- a free-standing (001) film of 6 cation layers cut from θ (C2/m) Al2O3, indexed on a 11.8 × 2.9 × 5.6 Å cell, 2×1 cell, with 2 H2O taken up on each face per 34 Å² cell: r2SCAN on r2SCAN+rVV10 geometries (remark: not checked against measurements) energy relative to the bulk α (corundum, R-3c) phase and free H2O at 0 K 12.0 meV per cation, energy of the crystal that it was cut from relative to the bulk α (corundum, R-3c) phase 54.6 meV per cation